Computed values

Q: What does the Boltzmann equation for a metal (on r2SCAN's electron-phonon coupling, with PBEsol's spin-orbit correction) give for C$_{3}$Ta$_{4}$ [R3m, No. 160]?
A: The conduction-electron mean free path at 300 K calculated with r2SCAN plus any correction for spin-orbit interaction is 8.1 nm, the phonon-limited electrical resistivity at 300 K (r2SCAN, including any spin-orbit correction) is 64.16 μΩ·cm, the 300 K resistivity of 8-nm-wide square nanowires from r2SCAN, corrected for spin-orbit interaction where applicable is 104.4 μΩ·cm, the electron transport relaxation time τ$_{tr}$ at 300 K (Drude model, r2SCAN, incl. any SOC correction) is 22.6 fs, the ratio of the largest to the smallest principal resistivity is 1.43 and the ρ$_{el}$-ph (T = 300 K, lowest-resistivity direction) is 57.68 μΩ·cm.

Task: estimate the the Boltzmann equation for a metal (on r2SCAN's electron-phonon coupling, with PBEsol's spin-orbit correction) result for IrSb$_{2}$Zr$_{6}$ [P$\bar{6}$2m, No. 189].
Answer: conduction-electron mean free path at 300 K calculated with r2SCAN plus any correction for spin-orbit interaction 3.7 nm, phonon-limited electrical resistivity at 300 K (r2SCAN, including any spin-orbit correction) 52.09 μΩ·cm, 300 K resistivity of 8-nm-wide square nanowires from r2SCAN, corrected for spin-orbit interaction where applicable 28.8 μΩ·cm, electron transport relaxation time τ$_{tr}$ at 300 K (Drude model, r2SCAN, incl. any SOC correction) 8.7 fs, ratio of the largest to the smallest principal resistivity 4.67 and ρ$_{el}$-ph (T = 300 K, lowest-resistivity direction) 24.80 μΩ·cm

Q: What does phonons alone in r2SCAN, at 300 K give for Rh8Zn5B4 [Cmmm]?
A: The conduction-electron mean free path at 300 K calculated with r2SCAN plus any correction for spin-orbit interaction is 14.8 nm and the phonon-limited electrical resistivity at 300 K (r2SCAN, including any spin-orbit correction) is 14.02 μΩ·cm.

Task: estimate the phonons alone in r2SCAN, at 300 K result for MoNi$_{2}$Rh [Pmm2, No. 25].
Answer: conduction-electron mean free path at 300 K calculated with r2SCAN plus any correction for spin-orbit interaction 4.8 nm and phonon contribution to the electrical resistivity at 300 K 32.97 μΩ·cm